Computed values

Cu at the (10-11)[1-210] symmetric tilt grain boundary in hcp Ru, substituting on the most open Ru site, one solute atom per 0.66 nm² / DFT (r2SCAN) (remark: this method missed its lab check) / segregation energy ΔE_seg from a bulk Ru substitutional site (negative if bound): -0.04 eV